[LDA] CuSbBr4 (P2/m), at 2 GPa: maximum first-shell Cu–neighbour separation r_max = 2.567 Å, volume strain ε_V = -4.766 %
[PET-MAD-S 1.6 (machine-learned potential)] CdHgSe2 (P3m1): volume per atom = 29.3 Å³/atom
[PBE] Ti2NiSi (I-4m2) (remark: doubtful: it includes the strain energy of another functional's geometry): E_form = -0.47 eV atom⁻¹
[MACE-MPA-0 (machine-learned potential)] LaYAl2O6 (R32), +1.5% biaxial strain parallel to (10-10) (remark: doubtful: the cells may differ in a second way, such as a distortion that only some of them made, so their differences needn't come from the stated change): strain energy = 4.194 meV per atom, mean biaxial stress (tension positive) = 4.844 GPa